DFT results

We ran DFT (r2SCAN) on hexagonal TaCrSi in P-62m and found that its shortest Cr–Si bond length is 2.35 angstrom and its shortest Ta–Si bond length is 2.59 angstrom.
We ran DFT (r2SCAN) on monoclinic La8IrPt2 in C2/m and found that its density of states at the Fermi level is 0.91 per eV per atom.
When Ba3PuO6 in P21/c is calculated with DFT (r2SCAN), the b-axis hole mass mh,b is 6.5 m0 and the c-axis hole mass mh,c is 18 m0.
We ran DFT (r2SCAN) on monoclinic Ag7Zn5 in C2/m and found that its average Bader volume per Ag atom is 17.5 Å^3 and its average Bader volume per Zn atom is 13.6 Å^3.
When monoclinic Ag6Au2Ga in C2/m is calculated with DFT (r2SCAN), the average Bader volume per Ag atom is 17.1 Å^3, the average Bader volume per Au atom is 20.1 Å^3 and the average Bader volume per Ga atom is 13.5 Å^3.
We ran DFT (r2SCAN) on La8FeNi2 in C2/m and found that its net spin moment is 0.00 Bohr magnetons per atom.
We ran DFT (r2SCAN) on tetragonal TiRh2Cd in P4/mmm and found that its unscreened Drude ħω_p is 2.33 eV, its smallest principal Drude plasma energy ħω_p is 1.42 eV, its energy of the lowest-lying plasmon is 12.21 eV, its total solar absorptance of an opaque surface is 44 %, its fraction of daylight transmitted by a 10-nm-thick film is 23 % and its width of the hyperbolic region is 0.00 eV.
We ran r2SCAN+rVV10 shifted to the HSE06 gap on LiMgGa2Br5 in Cmc21 and found that its long-wavelength refractive index is 2.11, its electronic contribution to the dielectric constant is 4.44, its refractive index at a wavelength of 589 nm is 2.21, its optical anisotropy Δn in the long-wavelength limit is 0.048, its refractive-index anisotropy at 589 nm is 0.061 and its Abbe number is 14.